Simulation summary

AM05 run on tetragonal C2CdInLa6 in P4/mmm finished: density of states within about 0.2 eV of the Fermi level = 1.015 states/eV per atom
rev-vdW-DF2 run on hexagonal BrSbW in P-6m2 finished: density of states within about 0.2 eV of the Fermi level = 0.783 states/eV per atom
revPBE run on NbSe2, sheet finished: density of states within about 0.2 eV of the Fermi level = 0.923 states/eV per atom
r²SCAN run on cubic CoNiSi in F-43m finished: density of states within about 0.2 eV of the Fermi level = 1.156 states/eV per atom, mean Fermi velocity = 2.660 10⁵ m/s, spin polarisation near the Fermi level = -63.22 %, largest spin moment on one atom = 1.661 μB